NbC (space group Fm-3m), Ni on C's site / optB86b-vdW on r²SCAN geometries (remark: not checked against measurements) / heat of solution of nickel (references: bulk Ni, diamond-phase carbon) 1.79 eV